Computed values

| Formula | Symmetry | System | Theory | Remark | Energy of formation [eV/atom] |
|---|---|---|---|---|---|
| BaSnS3 | Imma | - | vdW-DF2 | doubtful: it includes the strain energy of another functional's geometry | -1.22 |
| KLaSn2O6 (potassium lanthanum tin oxide) | P4/mmm | - | vdW-DF | doubtful: it includes the strain energy of another functional's geometry | -2.11 |
| Cd2Zn3S4Se | R3m | - | PET-OMAD-S (machine-learned potential) | - | -0.70 |
| Cr2O3F | Amm2 | - | PBE+U | - | -2.32 |
| Ga5Al3Se8 | P3m1 | - | PBE+D3(BJ) | - | -0.60 |
| Mg4VN4 | P-43m | - | LDA | doubtful: it includes the strain energy of another functional's geometry | -0.46 |
| Cu4ScGa3O8 | P-3m1 | - | r²SCAN | doubtful: it includes the strain energy of another functional's geometry | -1.75 |
| K2NbBiO6 | R3 | - | LDA | doubtful: it includes the strain energy of another functional's geometry | -2.11 |
| W2CrO9 (tungsten chromium oxide) | Cmmm | - | vdW-DF2 | doubtful: it includes the strain energy of another functional's geometry | -2.09 |
| double perovskite BaLaMn2O6 | - | FM | LDA | doubtful: it includes the strain energy of another functional's geometry | -2.75 |
| NaBaCeBiO6 | F-43m | - | LDA | doubtful: it includes the strain energy of another functional's geometry | -2.48 |
| Ge2Ga2Te5 | P-3m1 | - | r2SCAN+rVV10 | doubtful: it includes the strain energy of another functional's geometry | -0.13 |
| Ge3Si3N8 | R3 | - | PET-MAD-S 1.6 (machine-learned potential) | - | -0.66 |
| La-Fe-In compound LaFe9In2 | P4/mbm | - | GGA-PBE | - | 0.05 |
| Sr-Ga compound SrGa2 | P6/mmm | - | GGA-PBEsol | - | -0.52 |
| In2Ga2PAs3 | Cm | - | PBE+D3 | doubtful: it includes the strain energy of another functional's geometry | -0.27 |
| RuNi3Si8 (ruthenium nickel silicide) | C2/m | - | GGA-PBEsol | - | -0.46 |
| SnHfS4 (tin hafnium sulfide) | P3m1 | - | optB88-vdW | doubtful: it includes the strain energy of another functional's geometry | -1.14 |
| Cu4GeSiO8 | I-4 | - | SevenNet-0 (machine-learned potential) | doubtful: it relaxed to a cell whose proportions differ from the given one's by over 8% | -1.18 |
| TaNb3N4 (tantalum niobium nitride) | P3m1 | - | PET-OMAD-S (machine-learned potential) | - | -0.88 |
| Pt-Ga-Al compound Pt4Ga7Al | Amm2 | - | PET-OMat-S (machine-learned potential) | - | -0.62 |
| AgSi4 (silver silicide) | Fmmm | - | PET-MAD-S 1.6 (machine-learned potential) | - | 0.38 |
| W-Ru compound W2Ru3 | R-3m | - | RPBE | - | 0.16 |
| B2Al3As3Sb2 | R3m | - | LDA | doubtful: it includes the strain energy of another functional's geometry | 0.03 |